Calculated properties

thortveitite-type In2Ge2O7 (C2/m) by r2SCAN+rVV10 → E$_{f}$ -1.89 eV atom⁻¹
tetragonal MoPbTi$_{2}$ (P4/mmm) by r2SCAN → E$_{f}$ -0.15 eV atom⁻¹
CaAl12O19 (P63/mmc) by r2SCAN0 → E$_{f}$ -3.39 eV atom⁻¹ [lab value: formation enthalpy = -10813 kJ/mol (298 K)]
tetragonal CuO$_{2}$Sr by r2SCAN+U → E$_{f}$ -1.98 eV atom⁻¹
monoclinic Ge$_{2}$HfO$_{6}$ (C2/c) by r2SCAN → E$_{f}$ -2.43 eV atom⁻¹
L12 AgAu3 (Pm-3m) by r2SCAN+rVV10 → E$_{f}$ -0.06 eV atom⁻¹
α-iron tetraphosphide by r2SCAN → E$_{f}$ -0.34 eV atom⁻¹
Lu2AgHg (Fm-3m) by PBEsol → E$_{f}$ -0.44 eV atom⁻¹
olivine-type Mn2SiS4 (Pnma) by r2SCAN → E$_{f}$ -0.97 eV atom⁻¹
triclinic Bi$_{6}$O$_{20}$SrV$_{4}$ (P$\bar{1}$) by r2SCAN → E$_{f}$ -2.11 eV atom⁻¹
monoclinic Bi$_{4}$P$_{3}$S (Pm) by r2SCAN+rVV10 → E$_{f}$ 0.02 eV atom⁻¹
tetragonal PPt$_{5}$Ti (P4/mmm) by r2SCAN → E$_{f}$ -0.73 eV atom⁻¹